Simulation summary

| formula | space group | system | method | mean transverse strain [%] |
|---|---|---|---|---|
| Ge2As2Te5 | P-3m1 | +1.5% uniaxial strain along [0001] | r²SCAN+rVV10 | -0.243 |
| AlCu$_5$Co$_2$ | R$\bar{3}$m | [0001] axis strained uniaxially by +0.75% | DFT-PBEsol | -0.166 |
| TiTeSe$_2$ | Pm | [100] axis strained uniaxially by +3.6% | r²SCAN+D3(BJ) | -0.481 |
| CuNpPO | P4/nmm | [001] axis strained uniaxially by +1.6% | DFT-PBEsol | -0.471 |
| SnTi$_4$SiC$_2$ | P$\bar{6}$m2 | [11$\bar{2}$0] axis strained uniaxially by -0.5% | DFT-r2SCAN | 0.111 |
| Zr2Ti2CN3 | R3m | -1.2% uniaxial strain along [0001] | DFT-r2SCAN | 0.316 |
| D019 GaFe$_3$ | P6$_3$/mmc | [0001] axis strained uniaxially by +2% | DFT-PBEsol | -0.384 |
| C$_4$Si | R3m | [0001] axis strained uniaxially by -1.2% | DFT-r2SCAN | 0.126 |
| SnNi$_3$ | P6$_3$/mmc | [0001] axis strained uniaxially by +2% | DFT-r2SCAN | -0.528 |
| InSiS3 | P-31m | +2% uniaxial strain along [1-100] | HSE06+D3 | -0.461 |
| La$_5$SbBi$_4$ | I4/m | [001] axis strained uniaxially by -2% | DFT-r2SCAN | 0.311 |
| AgLi$_3$Sr$_4$Te$_4$F$_4$ | I$\bar{4}$2m | [110] axis strained uniaxially by -3% | DFT-r2SCAN | 0.865 |
| GaIr$_2$Ti | I4/mmm | [001] axis strained uniaxially by -1% | DFT-r2SCAN | 0.335 |
| elemental phosphorus | R$\bar{3}$m | [0001] axis strained uniaxially by +1.2% | HSE06+D3 | 0.017 |
| Ga$_2$Ag$_2$ScSr | P$\bar{3}$m1 | [0001] axis strained uniaxially by +2.25% | DFT-r2SCAN | -0.241 |
| Ni$_2$CoHf$_3$Si$_3$ | P3m1 | [0001] axis strained uniaxially by +1.5% | DFT-r2SCAN | -0.464 |